Task: estimate the DFT (LDA) result for ScB7N8 (Cmm2).
Answer: calculated bandgap energy 1.5 eV